Calculations on a substitutional O impurity at the F site in KFeF3 (space group No. 221) (x_O = 8.33%) with DFT-PBEsol yield a density of states within about 0.4 eV of the Fermi level of 0.541 states/eV per atom, a spin polarisation near the Fermi level of -96.64 % and a net spin moment of the cell of 17 μB.
With r2SCAN+rVV10, we obtain for La5Y3S8 (space group No. 166) a formation energy of -2.47 eV/atom.
With N12, we obtain for the (11-20) facet of YZr3C2S2 (space group No. 156) (t_film = 8.6 Å) a computed band gap of 0.00 eV.
With DFT-r2SCAN, we obtain for Ba3Rh3Cu2IrSn6 (space group F222) a density of states within about 0.4 eV of the Fermi level of 0.571 states/eV per atom.
In the lab, bulk MoC0.5 (alloy, β, hexagonal, P63/mmc) shows a band gap of 0 eV (a metal, no gap). Calculations on the (001) surface of Mo2C (space group Pnnm) (10.5 Å film) with HISS yield a computed band gap of 0.00 eV.
Calculations on the (101) facet of V3Rh2 (space group No. 139) (t_film = 8.6 Å) with HISS yield a work function of 4.24 eV.
With PET-OMAD-S (machine-learned potential), we obtain for a substitutional Re impurity at the Au site (next to 10 Au and 2 Sn) in zeta′-Au5Sn (sublattice concentration 1/20) a substitution energy of 2.29 eV.
With SevenNet-l3i5 (machine-learned potential), we obtain for the (10-11) facet of BaAl2Ti2O8 (space group No. 147) (t_film = 12.3 Å) a surface energy of 0.74 J/m2.